BeIr2 (space group R-3m, No. 166); optB86b-vdW; net magnetic moment μ 0.0 μB/atom
Ni3Mn2MgSb3 (space group Imm2, No. 44); DFT-r2SCAN; ΔEf -0.4 eV per atom
KLaCd2S4 (space group R-3m); r²SCAN+rVV10; V/N 27 Å^3/atom
Li4MgReO6 (space group C2); DFT-r2SCAN; ΔEf -2.2 eV per atom
GaEuBS4 (space group Ama2, No. 40); DFT-r2SCAN; V/N 21 Å^3/atom
Zn4PtRhNi2 (space group I4/mmm, No. 139); DFT-r2SCAN; calculated Eg 0.0 eV
β-copper(I) thiocyanate (space group P63mc, No. 186); r²SCAN+D4; ΔEf 0.1 eV per atom
Cu3AcTe3 (space group R-3, No. 148); DFT-r2SCAN; calculated Eg 1.0 eV
Li7MoTc5O24 (space group Pmn21); DFT-HSE06; calculated minimum direct energy gap 3.67 eV
GeSi4O10 (space group P4/mcc, No. 124); DFT-r2SCAN; ΔEf -2.7 eV per atom
AlAuZr (space group F-43m, No. 216); DFT-r2SCAN; V/N 21 Å^3/atom
La2O4 (space group C2/m, No. 12); DFT-r2SCAN; shear modulus μ 53 GPa; Young's modulus E 141 GPa